Calculated properties

diamond cubic silicon, interstitial Cr atom neighboring an In substitutional (Cr$_\text{i}$–In$_\text{Si}$), charge 0, spin 5/2, about C3v symmetry, nucleus: Si with 4 Si at 2.35 to 2.42 Å and 1 Cr at 2.74 Å, 2.74 Å from the atom with the most spin, mean of 3 alike
functional: HSE06
net spin on the atom (in its Voronoi cell): 0.055 electrons
net s spin on the atom (in its PAW sphere): -0.002 electrons
net p spin on the atom (in its PAW sphere): 0.006 electrons
net d spin on the atom (in its PAW sphere): 0.005 electrons